First-principles data

Within DFT (r2SCAN), PdGaRhO6 in P42nm is found to have an elastic stiffness C11 of 267 GPa, an elastic stiffness C12 of 218 GPa, an elastic stiffness C13 of 161 GPa, an elastic stiffness C33 of 490 GPa, an elastic stiffness C44 of 109 GPa and an elastic stiffness C66 of 201 GPa.
Mg5In in #38 was studied in DFT (r2SCAN), where its nearest-neighbour Mg–Mg distance equals 3.14 Å and its minimum Mg–In interatomic distance equals 3.15 Å.